Computed values

According to PBEsol on r2SCAN geometries, the model's 3 W atoms bonded to seven W and three O in the electrode in a stack of W(110)/monoclinic HfO₂(010)/W(110) with an excess of 5.6 O atoms nm⁻² (remark: atoms' shifts narrowly missed their lab check; one small model of the interface) has a mean initial-state W 4f binding energy shift relative to the electrode-interior average of 0.71 eV, a min. initial-state W 4f BE shift vs. the mean BE inside the electrode of 0.63 eV and a highest initial-state W 4f chemical shift referenced to the mean peak position inside the electrode of 0.77 eV. At the PBEsol on r2SCAN geometries level, the model's 26 W atoms bonded to 14 W in the electrode in a stack of orthorhombic Hf₀.₅Zr₀.₅O₂ MIM structure with W(001) electrodes (remark: atoms' shifts narrowly missed their lab check; one small model of the interface) shows a mean initial-state W 4f binding energy shift relative to the electrode-interior average of 0.00 eV, a min. initial-state W 4f BE shift vs. the mean BE inside the electrode of -0.06 eV and a highest initial-state W 4f chemical shift referenced to the mean peak position inside the electrode of 0.06 eV.